According to r²SCAN+rVV10, C8H12N2O5 [P-1] has a ΔE(VB1–VB2) of 0.01 eV.

At the r²SCAN+rVV10 level, TaSbF10 [P-1] shows a ΔE(VB1–VB2) of 0.00 eV.

According to r²SCAN, Sr2LaPaN4 [P2/m] has a ΔE(VB1–VB2) of 0.17 eV.

At the r²SCAN level, CsN3S2O4 [P21/c] shows a ΔE(VB1–VB2) of 0.00 eV.

At the r²SCAN+rVV10 level, Bi2Te3 (bismuth telluride) [R3m] shows a ΔE(VB1–VB2) of 0.71 eV.

At the r²SCAN+rVV10 level, CaSnSe2 [R-3m] shows a ΔE(VB1–VB2) of 1.55 eV.

According to r²SCAN+rVV10, RbLi2TeCl [I4mm] has a ΔE(VB1–VB2) of 0.49 eV.

According to r²SCAN, AlIrF6 [R-3] has a ΔE(VB1–VB2) of 0.00 eV.

At the r²SCAN level, KCoCdH6 [P312] shows a ΔE(VB1–VB2) of 0.00 eV.

At the r²SCAN+rVV10 level, C10H12O3 [P-1] shows a ΔE(VB1–VB2) of 0.09 eV.

At the r²SCAN level, ZnPt3O6 [Cmmm] shows a ΔE(VB1–VB2) of 1.19 eV.

According to r²SCAN+rVV10, (NH4)4P2O7 [C2/c] has a ΔE(VB1–VB2) of 0.00 eV.

At the r²SCAN level, NaSrNb2O6F [I-4m2] shows a ΔE(VB1–VB2) of 0.04 eV.

At the r²SCAN+rVV10 level, BaSrMgSe3 (barium strontium magnesium selenide) [Pnma] shows a ΔE(VB1–VB2) of 0.02 eV.

According to r²SCAN, bowieite (Rh2S3) has a ΔE(VB1–VB2) of 0.11 eV.

According to r²SCAN+rVV10, TlSrSBr [R3m] has a ΔE(VB1–VB2) of 0.68 eV.

At the r²SCAN level, AgRhF4 (silver rhodium fluoride) [C2/c] shows a ΔE(VB1–VB2) of 0.15 eV.

At the r²SCAN level, NaY2SbO6 [R3] shows a ΔE(VB1–VB2) of 0.02 eV.

At the r²SCAN+rVV10 level, La2PdSe3 (lanthanum palladium selenide) [Pnma] shows a ΔE(VB1–VB2) of 0.00 eV.

At the r²SCAN+rVV10 level, Rb2Cd2Te2Se [C2/m] shows a ΔE(VB1–VB2) of 0.08 eV.

At the r²SCAN level, CaAgAsO4 [I-4] shows a ΔE(VB1–VB2) of 0.57 eV.

At the r²SCAN level, SnF4 (tin fluoride) [I41/a] shows a ΔE(VB1–VB2) of 0.00 eV.

At the r²SCAN level, RbTlZnF6 (rubidium thallium zinc fluoride) [P312] shows a ΔE(VB1–VB2) of 0.00 eV.

At the r²SCAN level, SrNd2Al2O7 (strontium neodymium aluminum oxide) [I4/mmm] shows a ΔE(VB1–VB2) of 0.00 eV.